DFT results

1. the gas-phase dissociative ionization e⁻ + NiOBr → NiO + Br⁺ + 2 e⁻: ωB97M-V//ωB97X-D3(BJ) (remark: not checked against measurements) thermochemical threshold energy at 0 K 14.64 eV
2. dissociative electron ionisation of an isolated HfF(NH3) molecule giving neutral Hf(NH3), F⁺ and 2 outgoing electrons: PBE0-D3(BJ)//ωB97X-D3(BJ) (remark: not checked against measurements) thermochemical threshold energy at 0 K 24.47 eV
3. gas-phase ion-pair formation e⁻ + Ir(MeCp) → Ir⁻ + MeCp⁺ + e⁻: ωB97M-V//ωB97X-D3(BJ) (remark: not checked against measurements; a ground state's spin is unsure) thermochemical threshold energy at 0 K 9.43 eV
4. gas-phase ion-pair formation e⁻ + SnMe(NH2)2 → Sn(NH2)2⁺ + CH3⁻ + e⁻: ωB97M-V//ωB97X-D3(BJ) (remark: not checked against measurements) thermochemical threshold energy at 0 K 9.29 eV
5. dissociative electron ionisation of isolated Ag(OH) (products: Ag⁺, OH, 2 e⁻): CCSD(T)//ωB97X-D3(BJ) (remark: not checked against measurements) thermochemical threshold energy at 0 K 9.94 eV
6. the gas-phase dissociative electron attachment e⁻ + MoClBr4 → MoBr4 + Cl⁻: CCSD(T)//ωB97X-D3(BJ) (remark: not checked against measurements; some of this molecule's thresholds have a large triples correction) thermochemical threshold energy at 0 K -1.68 eV
7. dissociative electron capture by HfF2(NH2) in the gas phase giving HfF2 + NH2⁻: r2SCAN-D4//ωB97X-D3(BJ) (remark: not checked against measurements; the spin-orbit correction may lower a closed shell slightly too much) thermochemical threshold energy at 0 K 4.02 eV
8. gas-phase DEA reaction e⁻ + TeBr → Te⁻ + Br: CCSD(T)//ωB97X-D3(BJ) (remark: not checked against measurements) thermochemical threshold energy at 0 K 0.26 eV
9. gas-phase dissociative ionization e⁻ + AcOMe → CH3C(O)OCH2 + H⁺ + 2 e⁻, parent molecule: methyl acetate: CCSD(T)//ωB97X-D3(BJ) (remark: a structure keeps a stray imaginary mode) thermochemical threshold energy at 0 K 17.81 eV
10. dissociative electron attachment to gas-phase Ga(O2CH)2 yielding rearranged Ga(O2CH)⁻ and O2CH: ωB97M-V//ωB97X-D3(BJ) (remark: not checked against measurements) thermochemical threshold energy at 0 K 2.26 eV
11. dissociative electron capture by gaseous NiOI to give NiI⁻ and atomic oxygen: ωB97M-V//ωB97X-D3(BJ) (remark: not checked against measurements; a ground state's spin is unsure) thermochemical threshold energy at 0 K 1.60 eV
12. dissociative electron capture by gaseous GeFBr3 to give GeBr3⁻ and atomic fluorine: CCSD(T)//ωB97X-D3(BJ) (remark: not checked against measurements) thermochemical threshold energy at 0 K 1.19 eV
13. dissociative electron ionisation of an isolated ZnH(NiPr2) molecule giving neutral Zn(NiPr2), H⁺ and 2 outgoing electrons: B2GP-PLYP-D3(BJ)//ωB97X-D3(BJ) (remark: not checked against measurements) thermochemical threshold energy at 0 K 17.00 eV
14. the gas-phase dissociative ionization e⁻ + CoCl2(py) → CoCl2⁺ + pyridine + 2 e⁻, py: pyridine: ωB97M-V//ωB97X-D3(BJ) (remark: not checked against measurements) thermochemical threshold energy at 0 K 12.12 eV
15. gas-phase dissociative ionization e⁻ + Co(MeCp)(CO) → Co(MeCp) + CO⁺ + 2 e⁻: r2SCAN-D4//ωB97X-D3(BJ) (remark: not checked against measurements) thermochemical threshold energy at 0 K 16.50 eV
16. ion-pair process e⁻ + C2F3 → [CF2]⁻ + [CF]⁺ + e⁻ (gas phase), parent molecule: trifluorovinyl radical: B2GP-PLYP-D3(BJ)//ωB97X-D3(BJ) (remark: not checked against measurements) thermochemical threshold energy at 0 K 11.79 eV
17. gas-phase ion-pair formation e⁻ + SiH2(NsBu2) → SiH2⁻ + NsBu2⁺ (rearranged) + e⁻: ωB97M-V//ωB97X-D3(BJ) (remark: not checked against measurements) thermochemical threshold energy at 0 K 6.29 eV
18. the gas-phase dissociative ionization e⁻ + AlH2(NCO) → AlH(NCO) + H⁺ + 2 e⁻: B2GP-PLYP-D3(BJ)//ωB97X-D3(BJ) (remark: not checked against measurements) thermochemical threshold energy at 0 K 17.09 eV
19. electron-induced heterolysis IrO(OH) → IrO⁺ + OH⁻ in the gas phase: B2GP-PLYP-D3(BJ)//ωB97X-D3(BJ) (remark: not checked against measurements) thermochemical threshold energy at 0 K 12.39 eV
20. gas-phase dissociative electron attachment e⁻ + AlH2(OEt) → AlH2 + OEt⁻: ωB97M-V//ωB97X-D3(BJ) (remark: not checked against measurements) thermochemical threshold energy at 0 K 3.40 eV
21. dissociative electron capture by gaseous SbOCl2 to give SbCl2⁻ and atomic oxygen: PBE0-D3(BJ)//ωB97X-D3(BJ) (remark: not checked against measurements; a ground state's spin is unsure) thermochemical threshold energy at 0 K 1.14 eV
22. electron-impact cracking of GeH2(CO) gas to GeH(CO)⁺ + H + 2e⁻: r2SCAN-D4//ωB97X-D3(BJ) (remark: not checked against measurements) thermochemical threshold energy at 0 K 10.75 eV
23. gas-phase dissociative ionization e⁻ + SiF3(OtBu) → SiF2(OtBu) + F⁺ + 2 e⁻: ωB97M-V//ωB97X-D3(BJ) (remark: not checked against measurements) thermochemical threshold energy at 0 K 24.51 eV
24. the gas-phase dissociative ionization e⁻ + WPhF5 → WPhF4⁺ + F + 2 e⁻: ωB97M-V//ωB97X-D3(BJ) (remark: not checked against measurements) thermochemical threshold energy at 0 K 11.99 eV
25. the gas-phase dissociative electron attachment e⁻ + AsMe2Ph → AsMe2 + Ph⁻: PBE0-D3(BJ)//ωB97X-D3(BJ) (remark: not checked against measurements) thermochemical threshold energy at 0 K 2.22 eV
26. gas-phase dissociative ionization e⁻ + CoMe → Co + CH3⁺ + 2 e⁻: ωB97M-V//ωB97X-D3(BJ) (remark: not checked against measurements; the double hybrid and the other functionals disagree) thermochemical threshold energy at 0 K 12.34 eV
27. gas-phase dissociative electron attachment e⁻ + Ru(EtCp)Et → RuEt + EtCp⁻: B2GP-PLYP-D3(BJ)//ωB97X-D3(BJ) (remark: not checked against measurements; a species has a lower, rearranged form) thermochemical threshold energy at 0 K 2.87 eV
28. electron-induced dipolar dissociation of gaseous BeI2 into I⁻ and BeI⁺: ωB97M-V//ωB97X-D3(BJ) (remark: not checked against measurements) thermochemical threshold energy at 0 K 9.21 eV
29. the gas-phase dissociative ionization e⁻ + MeNHNH2 → CH3NNH2⁺ + H + 2 e⁻, parent molecule: methylhydrazine: CCSD(T)//ωB97X-D3(BJ) thermochemical threshold energy at 0 K 10.32 eV
30. dissociative electron attachment to gas-phase TaFCl3 yielding F⁻ and TaCl3: B2GP-PLYP-D3(BJ)//ωB97X-D3(BJ) (remark: not checked against measurements; a ground state's spin is unsure) thermochemical threshold energy at 0 K 2.51 eV
31. the gas-phase dissociative ionization e⁻ + SiH3Cl → SiH2Cl + H⁺ + 2 e⁻: ωB97M-V//ωB97X-D3(BJ) (remark: not checked against measurements) thermochemical threshold energy at 0 K 17.36 eV
32. the gas-phase dissociative electron attachment e⁻ + SnCl4 → SnCl3⁻ + Cl: PBE0-D3(BJ)//ωB97X-D3(BJ) (remark: not checked against measurements) thermochemical threshold energy at 0 K -0.51 eV